## Zr3S4 (Cmmm), +3% biaxial strain in the (100) plane, other dimensions held
PET-OMat-S (machine-learned potential) results
strain energy E_s: 23.18 meV atom⁻¹
average in-plane stress (σ_xx + σ_yy)/2 (tensile > 0): 5.878 GPa

## beta-platinum dioxide, (001) biaxial strain, ε_∥ = +2.4%, ε_⊥ = 0
r2SCAN meta-GGA results
strain energy E_s: 17.54 meV atom⁻¹
average in-plane stress (σ_xx + σ_yy)/2 (tensile > 0): 10.74 GPa

## Ta2PbSiGe4 (P-42m, tetragonal), biaxially strained by +2% in the (001) plane
PET-MAD-S 1.6 (machine-learned potential) results
strain energy E_s: 2.437 meV atom⁻¹
average in-plane stress (σ_xx + σ_yy)/2 (tensile > 0): 0.639 GPa

## TaNbN2 (P-6m2, hexagonal), biaxially strained by +2% in the (11-20) plane
PET-MAD-S 1.6 (machine-learned potential) results
strain energy E_s: 13.47 meV atom⁻¹
average in-plane stress (σ_xx + σ_yy)/2 (tensile > 0): 9.907 GPa

## CaPb2 (P63/mmc, hexagonal), biaxially strained by -1% in the (0001) plane
PET-OMat-S (machine-learned potential) results
strain energy E_s: 1.887 meV atom⁻¹
average in-plane stress (σ_xx + σ_yy)/2 (tensile > 0): -0.926 GPa

## SnGe3Si12 (R3m), +1.5% biaxial strain in the (0001) plane, other dimensions held
r2SCAN meta-GGA results
strain energy E_s: 6.324 meV atom⁻¹
average in-plane stress (σ_xx + σ_yy)/2 (tensile > 0): 3.123 GPa

## SnSi3O8 (C2, monoclinic), +3% strain applied along the [010] axis
rigid-ion Morse (force field) results
strain energy E_s: 0.988 meV atom⁻¹
uniaxial stress σ (positive in tension): 0.715 GPa

## Mg4SnSiO8 (P3m1, trigonal), +1.5% strain applied along the [0001] axis
MACE-MPA-0 (machine-learned potential) results
strain energy E_s: 2.002 meV atom⁻¹
uniaxial stress σ (positive in tension): 3.664 GPa

## Mo4STe7 (Pm, monoclinic), under +2.4% shear between [100] and [001]
rev-vdW-DF2 results
strain energy E_s: 0.818 meV atom⁻¹
shear stress τ: 0.449 GPa

## MgCdHgSe3 (P3m1, trigonal), (11-20) biaxial strain, ε_∥ = +1.6%, ε_⊥ = 0
MACE-MPA-0 (machine-learned potential) results
strain energy E_s: 4.170 meV atom⁻¹
average in-plane stress (σ_xx + σ_yy)/2 (tensile > 0): 1.374 GPa

## Si2GeSn (P3m1, trigonal), +1% strain applied along the [0001] axis
GFN1-xTB (tight binding) results
strain energy E_s: 0.914 meV atom⁻¹
uniaxial stress σ (positive in tension): 1.130 GPa

## GaAl2PAs2 (I-4m2, tetragonal), biaxially strained by +2% in the (001) plane
PET-OMAD-S (machine-learned potential) results
strain energy E_s: 5.464 meV atom⁻¹
average in-plane stress (σ_xx + σ_yy)/2 (tensile > 0): 1.950 GPa

## monoclinic zirconia, (001) biaxial strain, ε_∥ = +1.5%, ε_⊥ = 0
MACE-MPA-0 (machine-learned potential) results
strain energy E_s: 7.656 meV atom⁻¹
average in-plane stress (σ_xx + σ_yy)/2 (tensile > 0): 6.354 GPa

## Pb2SnS2Se (Imm2), -1.5% biaxial strain in the (001) plane
DFT-LDA results
strain energy E_s: 4.267 meV atom⁻¹
average in-plane stress (σ_xx + σ_yy)/2 (tensile > 0): -1.888 GPa

## SnSi3Ge4 (P3m1, trigonal), biaxially strained by -0.5% in the (11-20) plane
PET-OMat-S (machine-learned potential) results
strain energy E_s: 0.536 meV atom⁻¹
average in-plane stress (σ_xx + σ_yy)/2 (tensile > 0): -0.709 GPa

## Zn2SSe (R3m, rhombohedral), +2.4% strain applied along the [0001] axis
DFT (PBEsol) results
strain energy E_s: 3.845 meV atom⁻¹
uniaxial stress σ (positive in tension): 2.605 GPa

## monoclinic HfO2 (P21/c), +2.4% biaxial strain in the (001) plane, other dimensions held
MACE-MPA-0 (machine-learned potential) results
strain energy E_s: 20.34 meV atom⁻¹
average in-plane stress (σ_xx + σ_yy)/2 (tensile > 0): 10.83 GPa

## Cu2GaAlTe4 (I-4, tetragonal), +2.4% strain applied along the [100] axis
MACE-MPA-0+D3(BJ) (machine-learned potential) results
strain energy E_s: 1.901 meV atom⁻¹
uniaxial stress σ (positive in tension): 0.960 GPa

## Sc4InN5 (R-3m, rhombohedral), (0001) biaxial strain, ε_∥ = +3%, ε_⊥ = 0
PET-OMat-S (machine-learned potential) results
strain energy E_s: 29.82 meV atom⁻¹
average in-plane stress (σ_xx + σ_yy)/2 (tensile > 0): 12.73 GPa

## Ta3Mo2CrN6 (C2/m, monoclinic), (001) biaxial strain, ε_∥ = -2.25%, ε_⊥ = 0
PET-OMat-S (machine-learned potential) results
strain energy E_s: 23.48 meV atom⁻¹
average in-plane stress (σ_xx + σ_yy)/2 (tensile > 0): -17.52 GPa

## rubidium auride (Pm-3m, cubic), (001) biaxial strain, ε_∥ = +2.25%, ε_⊥ = 0
PET-OMat-S (machine-learned potential) results
strain energy E_s: 3.207 meV atom⁻¹
average in-plane stress (σ_xx + σ_yy)/2 (tensile > 0): 0.598 GPa

## MgZn3O4 (P3m1, trigonal), +1.5% strain applied along the [0001] axis
DFT (PBEsol) results
strain energy E_s: 1.052 meV atom⁻¹
uniaxial stress σ (positive in tension): 2.046 GPa

## Fe3Au3O8 (R32, rhombohedral), biaxially strained by -2% in the (0001) plane
DFT (PBE) results
remark: doubtful
strain energy E_s: 4.440 meV atom⁻¹

## Mo3SnS8 (Pmm2, orthorhombic), biaxially strained by -1.2% in the (010) plane
PBE+D3(BJ) results
strain energy E_s: 3.885 meV atom⁻¹
average in-plane stress (σ_xx + σ_yy)/2 (tensile > 0): -2.722 GPa